First-principles data

Formula & Symmetry & System & Method & Remark & Isotropic hyperfine coupling A_iso of the ⁷³Ge nucleus [MHz] & ⁷³Ge anisotropic hf coupling A_aniso (A∥ = A_iso + 2A_aniso) [MHz] \\
\hline
diamond-cubic germanium & #227 & divacancy (V2), at the measured lattice, charge -2, spin 1, about C2h symmetry, nucleus: Ge with 4 Ge at 2.45 to 2.46 Å, 6.71 Å from the atom with the most spin, mean of 2 alike & r2SCAN on HSE06 geometries & the ground state is unsure; probably depends on the cell's size; the isotropic part lacks core polarization & -5.88 & -0.29 \\